Simulation summary

RbKSi₄O₉ (No. 2)
functional: DFT (r2SCAN)
magnetization M: 0.00 μB/atom

OsIrSiP3 (Pm)
functional: DFT (r2SCAN)
magnetization M: 0.00 μB/atom